HSE06 hybrid DFT gives Ag on the Ge site (Ag_Ge) in rhombohedral GeTe (1 of 16 replaced) (remark: doubtful: it includes the strain energy of another functional's geometry) a substitution energy of 0.10 eV.
DFT (PBEsol) predicts that the (10-11) surface of hcp Sn (P63/mmc) (10.2 Å film) has a surface energy of 0.46 J/m2. In the lab, Sn (I41/amd) shows a mean surface energy of 0.685 J/m² (at the melting point).
MEAM (force field) gives Co2Cu5 (R-3m, no. 166) (remark: without LO-TO splitting) a top optical phonon of 257 cm-1.
HSE06 hybrid DFT predicts that Se substituting for S (site 1 of 2) in Cs2Ni3S4 (P63/mmc) (1 in 16) has a calculated widest gap near the Fermi level of 2.248 eV and a calculated gap between filled and empty levels of 2.248 eV.
GAM predicts that an ordered Cd0.75Hg0.25O(110) slab (Pmn2_1, no. 31) (d_slab = 9.6 Å) has an electron affinity of 5.17 eV.
DFT-LDA gives a NbNi2Zn3(110) slab (P4/mmm, no. 123) (d_slab = 8.1 Å) a density of states within about 0.2 eV of the Fermi level of 0.602 states/eV per atom.
DFT (PBEsol) gives ordered Hf0.5Zr0.25Ti0.25GeO4 (Pmm2, no. 25) a volume of 10.8 Å³/atom.
PET-OMat-S (machine-learned potential) gives Li substituting for Ga in chalcopyrite CuGaS2 (I-42d) (1 in 8) a substitution energy of -0.04 eV.
DFT (PBEsol) gives the (11-20) surface of Pb3Sn2STe4 (R3m) (4.4 Å film) a calculated band gap of 1.03 eV.
EV93 predicts that RbLiO (Pnma, no. 62) has a calculated smallest direct gap of 3.165 eV.
r2SCAN meta-GGA gives Au on the Hg site (Au_Hg) (site 1 of 2) in ordered Cd0.5Hg0.5Se (P1, no. 1) (1 of 8 replaced) a substitution energy of 1.33 eV.
HSE06 hybrid DFT predicts that Sn substituting for Pb in BaPbHf2O6 (Amm2) (1 in 4) has a calculated widest gap near the Fermi level of 4.255 eV and a calculated gap between filled and empty levels of 4.255 eV.
DFT (PBEsol) predicts that S on the O site (S_O) in CaCu3O4 (Cmmm, no. 65) (12.5% S substitution) has a density of states within about 0.4 eV of the Fermi level of 0.347 states/eV per atom, a net spin moment of the cell of 0.000 μB and a largest spin moment on one atom of 0.000 μB.
r2SCAN meta-GGA gives Ti on the Hf site (Ti_Hf) in HfRuNiZn (Pmmm, no. 47) (25% Ti substitution) a lattice constant a of 3.332 Å, a lattice constant b of 4.042 Å, a lattice constant c of 4.147 Å, a mean distance from the doped site to its 12 nearest neighbours of 2.692 Å and a change in volume per atom of -2.186 %.
DFT-LDA predicts that the (11-20) surface of MgZn3S3Se (P3m1) (9.7 Å film) has an ionization energy of 6.15 eV.
CHGNet 0.3.0 (machine-learned potential) predicts that Mg2GaHg5Te8 (I-42m, no. 121) (widely separated impurity pair) (remark: doubtful: it relaxed to a cell whose proportions differ from the given one's by over 8%) has an interaction energy of the pair (negative for attraction) of 0.065 eV.
DFT-LDA predicts that neutral antisite Mg on the Zr sublattice (Mg_Zr) (site 2 of 2) in MgZr3 (Pmmn, no. 59) (32-atom supercell) has a density of states within about 0.4 eV of the Fermi level of 1.106 states/eV per atom.
GAM gives the neutral H interstitial (H_i) in Y8CTe3S3 (R-3m, no. 166) (30-atom supercell, elemental reference states) (remark: doubtful: it includes the strain energy of another functional's geometry) a defect formation energy of -0.33 eV.
r2SCAN meta-GGA predicts that an Au7CuAl2(100) slab (I4/mmm, no. 139) (d_slab = 4.1 Å) has a density of states within about 0.2 eV of the Fermi level of 0.328 states/eV per atom.
DFT (PBEsol) predicts that a neutral Ta vacancy (next to 4 Ta and 4 W) in Ta3W (P4/mmm) (32-atom cell, W-rich) has a defect formation energy of 3.83 eV.
DFT (PBEsol) gives a neutral Zn-on-Pd antisite in Ti2PdCu2Zn2 (R-3m) (28-atom cell, from the pure elements) a defect formation energy of 0.72 eV.
HSE06 hybrid DFT gives a ZrCuAl(10-10) slab (P-62m, no. 189) (d_slab = 22.7 Å) a work function of 3.47 eV.
r2SCAN meta-GGA predicts that the (110) surface of CaNbO4 (P-1) (3.7 Å film) has an electron affinity of 2.99 eV.
HISS gives a Ca2SiO4(001) slab (C2/c, no. 15) (d_slab = 8.9 Å) a calculated smallest direct gap of 6.293 eV.